{"compound": "RbLiZnSe2", "space_group": "I-4m2", "method": "HSE06", "lattice constant a [Å]": 4.167, "lattice constant c [Å]": 14.26}